Relaxed structures from a DFT study of Au on Si's site next to interstitial Na in Si (Fd-3m)

They can include metastable forms, forms that only their symmetry keeps from distorting, and reference structures, such as a clean host or a free molecule. Many lattices were held, and may come from another functional. Learned potentials proposed many of the starting structures, and made any amorphous part.

A supercell with the defect (1 Au, 1 Na and 215 Si atoms, charge -2), relaxed in r2SCAN:
217
Lattice="16.3327 0 0 0 0 16.3327 0 -16.3327 0" pbc="T T T"
Si 0.687 -15.655 0.683
Si 6.083 -15.662 0.691
Na 8.843 -15.66 0.684
Si 11.599 -15.659 0.687
Si 3.379 -12.914 0.693
Si 8.84 -12.901 0.687
Si 14.298 -12.928 0.682
Si 0.674 -10.198 0.681
Si 6.121 -10.204 0.682
Si 11.571 -10.201 0.682
Si 3.401 -7.481 0.681
Si 8.844 -7.479 0.683
Si 14.302 -7.493 0.681
Si 0.685 -4.766 0.681
Si 11.586 -4.788 0.693
Si 6.127 -4.74 0.688
Si 8.839 -2.085 0.689
Si 3.426 -2.039 0.687
Si 14.295 -2.046 0.682
Si 4.751 -14.283 2.005
Si 15.657 -14.292 2.043
Si 2.027 -11.551 2.04
Si 12.963 -11.537 2.04
Si 4.762 -8.841 2.043
Si 10.207 -8.842 2.043
Si 15.655 -8.844 2.043
Si 2.019 -6.147 2.048
Si 7.485 -6.112 2.042
Si 12.948 -6.141 2.04
Si 10.217 -3.416 2.005
Si 15.658 -3.405 2.043
Si 2.055 -0.681 2.042
Si 7.473 -11.563 2.054
Si 4.737 -3.429 2.079
Si 12.936 -0.693 2.054
Si 10.281 -14.218 2.175
Au 7.369 -0.799 2.16
Si 3.426 -15.659 3.401
Si 8.837 -15.661 3.445
Si 14.295 -15.653 3.407
Si 6.127 -12.959 3.401
Si 0.685 -12.931 3.406
Si 11.642 -12.856 3.45
Si 3.404 -10.209 3.404
Si 8.846 -10.204 3.407
Si 14.307 -10.192 3.406
Si 0.67 -7.496 3.404
Si 6.125 -7.479 3.402
Si 11.568 -7.481 3.406
Si 3.373 -4.794 3.392
Si 14.289 -4.763 3.404
Si 8.839 -4.74 3.4
Si 0.688 -2.042 3.403
Si 11.54 -2.039 3.4
Si 6.032 -2.133 3.495
Si 2.053 -14.302 4.755
Si 7.523 -14.283 4.777
Si 12.945 -14.295 4.785
Si 4.774 -11.579 4.754
Si 10.204 -11.554 4.785
Si 15.656 -11.569 4.765
Si 2.043 -8.847 4.764
Si 7.484 -8.841 4.765
Si 12.93 -8.843 4.765
Si 4.762 -6.12 4.766
Si 10.196 -6.113 4.754
Si 15.652 -6.123 4.764
Si 2.047 -3.405 4.766
Si 7.449 -3.428 4.79
Si 12.92 -3.393 4.754
Si 4.737 -0.718 4.79
Si 15.658 -0.682 4.766
Si 10.216 -0.643 4.776
Si 0.685 -15.653 6.127
Si 6.127 -15.659 6.101
Si 11.585 -15.665 6.148
Si 3.407 -12.935 6.12
Si 8.834 -12.914 6.148
Si 14.301 -12.929 6.133
Si 0.683 -10.209 6.125
Si 6.123 -10.209 6.123
Si 11.57 -10.198 6.134
Si 3.405 -7.485 6.123
Si 8.846 -7.481 6.127
Si 14.29 -7.483 6.125
Si 0.682 -4.762 6.123
Si 11.563 -4.759 6.12
Si 8.84 -2.039 6.101
Si 14.289 -2.043 6.123
Si 6.135 -4.794 6.155
Si 3.372 -2.031 6.155
Si 4.773 -14.302 7.474
Si 10.21 -14.289 7.484
Si 15.659 -14.292 7.488
Si 2.046 -11.572 7.482
Si 7.487 -11.551 7.501
Si 12.931 -11.568 7.487
Si 4.763 -8.847 7.484
Si 10.207 -8.84 7.487
Si 15.653 -8.846 7.484
Si 2.044 -6.123 7.483
Si 7.48 -6.147 7.508
Si 12.927 -6.121 7.481
Si 4.762 -3.405 7.481
Si 10.197 -3.393 7.474
Si 15.652 -3.403 7.484
Si 2.019 -0.687 7.508
Si 7.485 -0.681 7.473
Si 12.948 -0.679 7.501
Si 3.401 -15.653 8.842
Si 8.844 -15.655 8.84
Si 0.682 -12.929 8.845
Si 6.122 -12.931 8.842
Si 11.568 -12.931 8.847
Si 3.402 -10.209 8.844
Si 14.292 -10.207 8.847
Si 0.682 -7.484 8.845
Si 11.57 -7.484 8.845
Si 3.405 -4.762 8.846
Si 8.846 -4.766 8.842
Si 14.29 -4.765 8.844
Si 6.125 -2.042 8.839
Si 11.568 -2.045 8.842
Si 14.302 -15.653 8.854
Si 8.846 -10.197 8.854
Si 6.123 -7.496 8.857
Si 0.67 -2.044 8.857
Si 2.04 -14.292 10.201
Si 7.484 -14.292 10.203
Si 12.933 -14.29 10.205
Si 4.763 -11.569 10.204
Si 10.209 -11.566 10.205
Si 15.653 -11.569 10.207
Si 2.043 -8.846 10.207
Si 7.485 -8.844 10.205
Si 12.93 -8.846 10.207
Si 4.763 -6.123 10.208
Si 10.207 -6.127 10.201
Si 15.653 -6.124 10.207
Si 2.044 -3.403 10.208
Si 7.484 -3.405 10.202
Si 12.93 -3.404 10.203
Si 4.762 -0.682 10.202
Si 10.207 -0.682 10.203
Si 15.655 -0.682 10.205
Si 0.674 -15.653 11.558
Si 6.121 -15.653 11.565
Si 11.571 -15.654 11.562
Si 3.394 -12.929 11.559
Si 8.845 -12.928 11.562
Si 14.29 -12.931 11.57
Si 0.68 -10.207 11.568
Si 6.121 -10.192 11.553
Si 11.568 -10.209 11.57
Si 3.402 -7.483 11.57
Si 8.846 -7.493 11.558
Si 14.292 -7.486 11.568
Si 0.684 -4.765 11.57
Si 6.123 -4.763 11.57
Si 11.57 -4.773 11.559
Si 3.404 -2.043 11.57
Si 8.846 -2.046 11.565
Si 14.308 -2.046 11.552
Si 4.742 -14.295 12.915
Si 10.207 -14.292 12.923
Si 15.655 -14.29 12.927
Si 2.041 -11.568 12.929
Si 12.928 -11.571 12.932
Si 7.487 -11.536 12.897
Si 4.763 -8.843 12.93
Si 10.209 -8.844 12.927
Si 15.653 -8.846 12.93
Si 2.046 -6.121 12.933
Si 7.487 -6.14 12.912
Si 12.931 -6.126 12.929
Si 4.774 -3.393 12.94
Si 10.204 -3.425 12.915
Si 15.657 -3.404 12.93
Si 2.027 -0.679 12.912
Si 7.473 -0.693 12.924
Si 12.963 -0.679 12.897
Si 6.078 -12.856 14.217
Si 11.644 -2.09 14.216
Si 3.379 -15.665 14.275
Si 8.84 -15.659 14.261
Si 14.298 -15.654 14.289
Si 0.68 -12.931 14.292
Si 11.565 -12.934 14.295
Si 3.394 -10.198 14.29
Si 8.845 -10.201 14.289
Si 14.29 -10.209 14.292
Si 0.682 -7.484 14.29
Si 6.122 -7.481 14.292
Si 11.568 -7.486 14.292
Si 3.407 -4.759 14.297
Si 8.834 -4.787 14.274
Si 14.301 -4.773 14.29
Si 0.685 -2.045 14.292
Si 6.127 -2.039 14.32
Si 2.043 -14.289 15.65
Si 7.352 -14.218 15.579
Si 10.21 -6.124 15.65
Si 7.523 -3.415 15.643
Si 10.282 -0.814 15.578
Si 4.751 -0.643 15.644
Si 12.937 -14.292 15.653
Si 4.742 -11.554 15.656
Si 10.207 -11.563 15.653
Si 15.655 -11.566 15.651
Si 2.04 -8.84 15.653
Si 7.484 -8.842 15.653
Si 12.933 -8.844 15.651
Si 4.773 -6.113 15.663
Si 15.659 -6.127 15.653
Si 2.054 -3.393 15.663
Si 12.945 -3.425 15.656
Si 15.657 -0.682 15.653
